Computed values

| crystal | space group | case | method | remark | result |
|---|---|---|---|---|---|
| BaCaSi4 | P2/m | - | DFT (PBEsol) | - | density 3.488 g/cm³; mean nearest-neighbour distance 2.623 Å; cell length a 5.082 Å; unit cell dimension b 3.978 Å; lattice parameter c 6.825 Å; interaxial angle β in the conventional cell 91.17 deg |
| Au₂PdInSn₄ | P2/m | - | PET-OMat-S (machine-learned potential) | without LO-TO splitting | highest-frequency Γ mode without LO–TO splitting 179 1/cm |
| CoNi₂TeO₆ | R3 | - | PET-OMat-S (machine-learned potential) | without LO-TO splitting | highest-frequency Γ mode without LO–TO splitting 645 1/cm |
| LaPd₂As₂ | I4/mmm | +2% biaxial strain in the (001) plane, other dimensions held | DFT (PBE) | without LO-TO splitting | highest-frequency Γ mode without LO–TO splitting 211 1/cm |